ScTiP [P4/nmm] by DFT (PBEsol) => lowest optical phonon frequency at Γ (imaginary shown as negative) 187.9 cm⁻¹, ρ_ab (phonon-limited, 300 K) 28.67 micro-ohm cm, 300 K lattice-scattering resistivity along c 72.32 micro-ohm cm, electron-phonon coupling strength λ 0.436, electron MFP at room temperature 3.558 nm